Q: What does DFT-HSE06 give for MgCdO2 (R-3m)?
A: The theoretical min. direct gap is 3.42 eV and the theoretical band-gap energy (incl. SOC) is 2.93 eV.

Q: What does DFT-HSE06 give for Rb$_{2}$ZrTe$_{3}$ (#14)?
A: The theoretical min. direct gap is 0.86 eV and the theoretical band-gap energy (incl. SOC) is 0.76 eV.

Q: What does r²SCAN+U give for InCrO$_{4}$ (#65)?
A: The theoretical min. direct gap is 0.51 eV.

Task: estimate the DFT-HSE06 result for Y$_{2}$MgSe$_{4}$ spinel.
Answer: theoretical min. direct gap 2.18 eV and theoretical band-gap energy (incl. SOC) 2.04 eV

Task: estimate the DFT-HSE06 result for Mg2CdZnS4 (I-42m).
Answer: theoretical min. direct gap 3.47 eV

Q: What does DFT-HSE06 give for AgZn$_{2}$InPo$_{4}$ (#121)?
A: The theoretical min. direct gap is 0.08 eV, the mass density is 7.13 g cm⁻³ and the formation energy ΔE$_{cp}$ relative to the most competing phases is 8 meV per atom.

Task: estimate the DFT-HSE06 result for BiSb2Se2 (C2/m).
Answer: theoretical min. direct gap 0.52 eV

Task: estimate the DFT-HSE06 result for Li$_{2}$BaMg(PO$_{4}$)$_{2}$ (#147).
Answer: theoretical min. direct gap 7.92 eV, mass density 3.89 g cm⁻³ and formation energy ΔE$_{cp}$ relative to the most competing phases 7 meV per atom